DFT results

[hybrid DFT (HSE06)] Ni8PtCo2 (100) (space group C2/m), film 6.1 angstroms in thickness (remark: doubtful: the cells may be in different spin or electronic states, so their differences needn't come from the stated change): workfunction = 3.95 eV
[r²SCAN+SOC] LiNbIrAl (space group F-43m), (110) surface, 10.8 Å film: workfunction = 3.64 eV